At the PBEsol level, Au$_2$CuIn$_4$ (space group R$\bar{3}$m) shows a volume per atom of 21.4 A^3/atom.
According to SCAN, S$_2$TiV (space group P312) (remark: doubtful: it includes the strain energy of another functional's geometry) has a ΔE relative to the P$\bar{3}$1m configuration of -3.264 meV atom⁻¹.